Calculated properties

Ge6TaZr2 (C222, no. 21) was studied in PET-MAD-S 1.6 (machine-learned potential), where its B0 equals 114 GPa. Co2IrNi (P4/mmm, no. 123) was studied in HSE06 hybrid DFT, where its B0 equals 186 GPa. AlInSi2S6 (P312) was studied in r2SCAN+D3(BJ), where its B0 equals 40 GPa. AlFeN2V6 (Amm2, no. 38) was studied in GGA-PBEsol, where its B0 equals 226 GPa. Within r2SCAN meta-GGA, CaMgO8W2 (I-4, no. 82) (remark: doubtful: the cell is unstable against strain in DFT) is found to have a B0 of 94 GPa. BiNbTi5Zr (Amm2, no. 38) was studied in GGA-PBEsol, where its B0 equals 113 GPa. Within GGA-PBEsol, BiLaO2Se (P21/m, no. 11) is found to have a B0 of 80 GPa. Within r2SCAN meta-GGA, AgAuRhZn3 (I4/mmm, no. 139) is found to have a B0 of 135 GPa.